Computed values

zinc-blende beryllium sulphide, +2% biaxial strain in the (111) plane; MACE-MPA-0 (machine-learned potential); total energy per atom referenced to zero strain 7.980 meV per atom; mean in-plane stress (negative in compression) 4.208 GPa
Sr4SbBiO in I4mm; HSE; Debye temperature (elastic) 237.6 K
AgCuAl2S2Te2 in C2; GGA-PBEsol (remark: doubtful); low-frequency dielectric constant 10.5
B4 Ga3 Sb7 in R3m; r²SCAN; mean atomic volume 22.5 Å3/atom